formula & symmetry & functional & remark & volume scaling exponent of the magnetic moment & B [GPa] \\
\hline
Co₂CuY & R3m & DFT (r2SCAN) & - & 0.78 & 103 \\
B₂CCo₂Tm & I4/mmm & DFT (r2SCAN) & 4f moments left out & 4.39 & 191 \\
anti-ThCr2Si2-type BiGd₂O₂ & - & DFT (r2SCAN) & - & 0.01 & 71.2 \\
L21 Co₂FeSn & - & DFT (r2SCAN) & - & 0.26 & 180 \\
MnSi₂Y₂ & C2/m & DFT (r2SCAN) & - & 0.70 & 86.9 \\
Sr2LaMn2O7 & I4mm & r²SCAN+U & - & 0.45 & 154 \\
Ni2CrS4 & Imma & DFT (r2SCAN) & - & 2.13 & 85.9 \\
FeHf₂Pd₉ & P4/mmm & DFT (r2SCAN) & - & 0.15 & 190 \\
Fe₈Ti₃V & R3m & DFT (r2SCAN) & - & 1.23 & 141 \\
Fe₄HfP₂ & P4₂/mnm & DFT (r2SCAN) & - & 1.25 & 159 \\
EuFe2P2 & I4/mmm & DFT (r2SCAN) & - & 0.65 & 62.0 \\
FeIrSc & Imma & DFT (r2SCAN) & - & 0.94 & 171 \\
La₂NbO₅ & Pnma & DFT (r2SCAN) & - & 0.07 & 118 \\
Fe2Co2NiIrGa2 & P-4m2 & DFT (r2SCAN) & - & 0.45 & 198 \\
CoPdRh₂Sc₄ & R3̄m & DFT (r2SCAN) & - & 1.72 & 127 \\
MnNi₅Zn₆ & Immm & DFT (r2SCAN) & - & 0.64 & 152 \\